Co2HfAl (Fm-3m)
functional: r²SCAN
D(E_F): 0.23 per eV per atom

Nb5MoSb2 (P-4m2)
functional: r²SCAN
D(E_F): 0.38 per eV per atom

Co4TbB (No. 191)
functional: r²SCAN
D(E_F): 0.55 per eV per atom

CaY2ScAs4 (P2/m)
functional: r²SCAN
D(E_F): 0.35 per eV per atom